With HSEsol, we obtain for neutral hydrogen in an interstitial position in Ti₂ZrHfN₄ (#166) (32-atom simulation cell) a N(E) within ~0.4 eV of E_F of 0.309 states/eV per atom.

Calculations on neutral copper in an interstitial position in MnSc₃Mg₂S₈ (#166) (28-atom simulation cell) with DFT-PBEsol yield a N(E) within ~0.4 eV of E_F of 0.113 states/eV per atom, a spin polarization near the Fermi level of 86.69 %, a total spin magnetic moment of the cell of 9 Bohr magnetons and a maximum atom-resolved spin moment of 3.883 Bohr magnetons.

Calculations on a tantalum-for-niobium substitution in A15 niobium-germanium (#223) (site fraction 1/24) with r2SCAN+rVV10 yield a N(E) within ~0.4 eV of E_F of 1.017 states/eV per atom.

With HSEsol, we obtain for Ta3MoS7Se (R3m) a N(E) within ~0.4 eV of E_F of 0.435 states/eV per atom.

With DFT-r2SCAN, we obtain for ordered Hf₀.₅Ti₁.₅Ge (#42) a N(E) within ~0.4 eV of E_F of 0.908 states/eV per atom, a G_VRH of 66.17 GPa, a polycrystalline Young's modulus (Hill) of 170.7 GPa, a Hill-averaged Poisson ratio of 0.290, a v_L (polycrystal) of 5.416 km/s and a shear sound speed (polycrystalline) of 2.946 km/s.

Calculations on Nb substituting for Zr in HfZrSbAs (P63mc) (1 in 8) with DFT-r2SCAN yield a N(E) within ~0.4 eV of E_F of 0.296 states/eV per atom.

Calculations on an aluminum-for-zinc substitution in ZnSr₄ (#221) (site fraction 1/8) with r2SCAN+SOC yield a N(E) within ~0.4 eV of E_F of 1.254 states/eV per atom.

Calculations on WSi₅C₆ (#3) with DFT (LDA) yield a N(E) within ~0.4 eV of E_F of 0.394 states/eV per atom.

With r2SCAN+SOC, we obtain for Sn₂Ga₃PtY₃ (#157) a N(E) within ~0.4 eV of E_F of 0.443 states/eV per atom.

Calculations on InPdCa (#157) with DFT-r2SCAN yield a N(E) within ~0.4 eV of E_F of 0.467 states/eV per atom.

With DFT-r2SCAN, we obtain for a zinc-for-indium substitution (12-fold site) in In₇Pt₂Ca (#69) (site fraction 1/21) a N(E) within ~0.4 eV of E_F of 0.361 states/eV per atom.

Calculations on a manganese-for-chromium substitution in Co₇Cr (#225) (site fraction 1/4) with DFT-r2SCAN yield a N(E) within ~0.4 eV of E_F of 0.828 states/eV per atom, a spin polarization near the Fermi level of -19.96 %, a total spin magnetic moment of the cell of 57.92 Bohr magnetons and a maximum atom-resolved spin moment of 3.439 Bohr magnetons.

With DFT-r2SCAN, we obtain for a zinc-for-gold substitution (6-fold site) in Sn₂InAu₇Sb₂ (#69) (site fraction 1/14) a N(E) within ~0.4 eV of E_F of 0.404 states/eV per atom.

Calculations on a silver-for-palladium substitution (site 1 of 4) in BiAl₂Pd₉ (#123) (site fraction 1/36) with DFT-HSE06 yield a N(E) within ~0.4 eV of E_F of 0.376 states/eV per atom.

With DFT-PBEsol, we obtain for a neutral missing barium atom (7-fold site) in CuAgBa₂ (#2) (32-atom simulation cell) a N(E) within ~0.4 eV of E_F of 0.729 states/eV per atom.

With r2SCAN+SOC, we obtain for a neutral tellurium antisite on the antimony site in SnAg₂SbTe₄ (#10) (32-atom simulation cell) a N(E) within ~0.4 eV of E_F of 0.308 states/eV per atom.